Computed values

| Compound | Space group | Functional | Remark | Magnetic moment [μB per atom] | experiment |
|---|---|---|---|---|---|
| orthorhombic Ta₂Ir₅Si | Cmc2₁, orthorhombic | r²SCAN | - | 0.00 | - |
| orthorhombic Mn₂Ga₆P | Cmm2, orthorhombic | r²SCAN | - | 0.02 | - |
| YCuTe2 | P3m1 | r²SCAN | - | 0.00 | - |
| monoclinic SnRu₂Se₄ | C2/m, monoclinic | r2SCAN+rVV10 | - | 0.00 | - |
| orthorhombic manganese chromate | Cmmm, orthorhombic | r2SCAN+U | - | 0.83 | Mn0.5Cr0.5O2 (alloy, orthorhombically distorted rutile, CaCl2 type, Pnnm): saturation moment per atom = 0.107 μB |
| tetragonal Al₂GeSb₂ | P4/nmm, tetragonal | r2SCAN+rVV10 | - | 0.00 | - |
| monoclinic Sc₂SnSe₅ | C2/c, monoclinic | r2SCAN+rVV10 | - | 0.00 | - |
| triclinic K₂NiC₂₅N(PF₆)F₄ | P1, triclinic | r2SCAN+rVV10 | the magnetic order is undecided | 0.05 | - |
| Ti2Au5As2 | C2/m | r2SCAN+rVV10 | - | 0.00 | - |
| triclinic Zn₉Fe₃N₈ | P1̄, triclinic | r²SCAN | - | 0.00 | - |
| trigonal SrMn₂PtTe₆ | P3̄m1, trigonal | r²SCAN | - | 0.00 | - |
| Sr7CoRh2 | Cmc21 | r²SCAN | - | 0.00 | - |
| L12 HfPt3 | Pm-3m | r²SCAN | - | 0.00 | - |
| orthorhombic BaZn₃O₄ | Pnma, orthorhombic | r²SCAN | - | 0.00 | - |
| trigonal SrAg₅Bi₃ | P3̄, trigonal | r²SCAN | - | 0.00 | - |
| LiInSe2 | R-3m | r2SCAN+rVV10 | - | 0.00 | - |